Relaxed structures from a DFT study of Mo(NH)(PF3)4 adsorbed on Mo/N-terminated β-Mo2N(001)

They can include metastable forms and reference structures, such as a clean host or a free molecule. Learned potentials proposed many of the starting structures, and made any amorphous part.

A slab (F12HMo109N55P4), relaxed in rev-vdW-DF2 with the first 108 atoms held:
181
Lattice="12.7318 0 0 0 12.7318 0 0 0 30" pbc="T T F"
Mo 2.132 0 6
Mo 6.376 0 6
Mo 10.62 0 6
Mo 2.132 4.244 6
Mo 6.376 4.244 6
Mo 10.62 4.244 6
Mo 2.132 8.488 6
Mo 6.376 8.488 6
Mo 10.62 8.488 6
N 0.01 0 6.094
N 4.254 0 6.094
N 8.498 0 6.094
N 0.01 4.244 6.094
N 4.254 4.244 6.094
N 8.498 4.244 6.094
N 0.01 8.488 6.094
N 4.254 8.488 6.094
N 8.498 8.488 6.094
Mo 0.01 2.122 6.189
Mo 4.254 2.122 6.189
Mo 8.498 2.122 6.189
Mo 0.01 6.366 6.189
Mo 4.254 6.366 6.189
Mo 8.498 6.366 6.189
Mo 0.01 10.61 6.189
Mo 4.254 10.61 6.189
Mo 8.498 10.61 6.189
Mo 2.132 2.122 7.997
Mo 6.376 2.122 7.997
Mo 10.62 2.122 7.997
Mo 2.132 6.366 7.997
Mo 6.376 6.366 7.997
Mo 10.62 6.366 7.997
Mo 2.132 10.61 7.997
Mo 6.376 10.61 7.997
Mo 10.62 10.61 7.997
N 2.132 0 8.091
N 6.376 0 8.091
N 10.62 0 8.091
N 2.132 4.244 8.091
N 6.376 4.244 8.091
N 10.62 4.244 8.091
N 2.132 8.488 8.091
N 6.376 8.488 8.091
N 10.62 8.488 8.091
Mo 0.01 0 8.185
Mo 4.254 0 8.185
Mo 8.498 0 8.185
Mo 0.01 4.244 8.185
Mo 4.254 4.244 8.185
Mo 8.498 4.244 8.185
Mo 0.01 8.488 8.185
Mo 4.254 8.488 8.185
Mo 8.498 8.488 8.185
Mo 0.01 2.122 9.993
Mo 4.254 2.122 9.993
Mo 8.498 2.122 9.993
Mo 0.01 6.366 9.993
Mo 4.254 6.366 9.993
Mo 8.498 6.366 9.993
Mo 0.01 10.61 9.993
Mo 4.254 10.61 9.993
Mo 8.498 10.61 9.993
N 2.132 2.122 10.088
N 6.376 2.122 10.088
N 10.62 2.122 10.088
N 2.132 6.366 10.088
N 6.376 6.366 10.088
N 10.62 6.366 10.088
N 2.132 10.61 10.088
N 6.376 10.61 10.088
N 10.62 10.61 10.088
Mo 2.132 0 10.182
Mo 6.376 0 10.182
Mo 10.62 0 10.182
Mo 2.132 4.244 10.182
Mo 6.376 4.244 10.182
Mo 10.62 4.244 10.182
Mo 2.132 8.488 10.182
Mo 6.376 8.488 10.182
Mo 10.62 8.488 10.182
Mo 0.01 0 11.99
Mo 4.254 0 11.99
Mo 8.498 0 11.99
Mo 0.01 4.244 11.99
Mo 4.254 4.244 11.99
Mo 8.498 4.244 11.99
Mo 0.01 8.488 11.99
Mo 4.254 8.488 11.99
Mo 8.498 8.488 11.99
N 0.01 2.122 12.084
N 4.254 2.122 12.084
N 8.498 2.122 12.084
N 0.01 6.366 12.084
N 4.254 6.366 12.084
N 8.498 6.366 12.084
N 0.01 10.61 12.084
N 4.254 10.61 12.084
N 8.498 10.61 12.084
Mo 2.132 2.122 12.178
Mo 6.376 2.122 12.178
Mo 10.62 2.122 12.178
Mo 2.132 6.366 12.178
Mo 6.376 6.366 12.178
Mo 10.62 6.366 12.178
Mo 2.132 10.61 12.178
Mo 6.376 10.61 12.178
Mo 10.62 10.61 12.178
Mo 10.636 0.009 13.998
N 0.018 8.476 14.038
N 8.504 8.485 14.038
Mo 2.116 0 14.092
N 4.268 0.008 14.051
N 0.016 4.247 14.056
Mo 2.133 4.224 14.149
Mo 6.369 4.238 14.141
N 4.255 4.251 14.058
N 8.502 4.252 14.051
Mo 10.63 8.416 14.098
N 4.255 8.501 14.063
Mo 6.373 8.505 14.149
N 0.01 12.729 14.057
N 8.512 12.73 14.103
Mo 0.067 2.119 14.236
Mo 8.504 2.151 14.232
Mo 10.626 4.25 14.151
Mo 2.117 8.483 14.156
Mo 8.466 10.617 14.249
Mo 6.404 12.703 14.189
Mo 4.265 2.139 14.254
Mo 4.233 6.381 14.259
Mo 8.523 6.367 14.253
Mo 12.73 6.373 14.281
Mo 0.022 10.622 14.263
Mo 4.251 10.621 14.263
Mo 10.617 10.552 15.909
Mo 4.288 0.026 16.036
Mo 2.126 2.119 15.981
Mo 10.504 2.097 16.026
Mo 6.358 2.169 15.954
Mo 12.707 4.242 16.045
Mo 8.485 4.309 16.04
Mo 10.632 6.34 15.989
Mo 2.142 6.361 15.968
Mo 6.369 6.366 15.952
Mo 8.479 8.456 16.024
Mo 2.164 10.607 15.956
Mo 6.434 10.605 15.982
Mo 8.392 0.174 16.147
Mo 4.247 4.313 16.052
Mo 4.241 8.481 16.056
Mo 12.722 8.562 16.066
N 10.596 12.618 16.083
Mo 0.014 0.159 16.216
N 10.594 8.42 16.233
N 2.194 12.691 16.2
N 2.116 4.246 16.3
N 10.603 4.23 16.328
N 6.368 4.256 16.32
N 2.115 8.477 16.308
N 6.36 8.477 16.296
N 6.319 0.032 16.363
N 9.394 1.442 17.628
F 1.928 1.924 18.222
F 12.511 9.295 18.245
F 7.119 10.509 18.181
Mo 10.263 12.261 18.187
P 0.45 1.004 18.304
H 8.892 2.035 18.297
P 11.185 10.231 18.853
P 8.269 11.498 18.945
F 12.495 2.187 19.122
F 10.294 8.927 19.089
F 7.149 12.543 19.404
F 1.04 0.182 19.527
F 8.177 10.567 20.228
F 11.875 10.186 20.297
P 10.432 0.302 20.418
F 9.854 1.766 20.603
F 11.765 0.485 21.24
F 9.636 12.342 21.594
